Computed values

Sn2AsS (space group R-3m)
functional: BEEF-vdW
remark: doubtful
mean carrier speed at the Fermi energy: 6.073 10⁵ m/s